First-principles data

* orthorhombic FePI (#31), -2% uniaxial deformation along [010]: revPBE strain energy 2.136 meV/atom, uniaxial normal stress (compression negative) -1.771 GPa
* tetragonal KCsClI (#123): PBEsol+D3 cell volume per atom 44.4 Å3/atom
* SnSiO4 (Cmmm): PBE0 calculated minimum direct band gap 4.343 eV
* monoclinic SiGe5P8 (#6), at 3 GPa: PET-OMat-S (machine-learned potential) cell volume per atom 21.9 Å3/atom